At the GFN1-xTB (tight binding) level, w-BN in P63mc (at 2.5 GPa) shows a directionally averaged hole effective mass (harmonic mean) of 0.974 m0. At the PBEsol level, rock-salt CsH in Fm-3m shows a lattice parameter a of 6.259 Å, a density of 3.627 g/cc, an average nearest-neighbor distance of 3.130 Å and a mean bond length at the H site for 6-fold coordination of 3.130 Å. Experimentally, CsH (Fm-3m) has a = 6.389 Å (rock-salt) and a density of 3410 kg/m³ (298 K). According to PBEsol, gray antimony (Sb) ((0001) plane strained biaxially by -1%) (remark: doubtful) has an electronic density of states near the Fermi level (within about 0.2 eV) of 0.108 states/eV per atom. At the PBE level, ScIrSi3 in I4mm shows a formation energy from the elements of -0.63 eV atom⁻¹.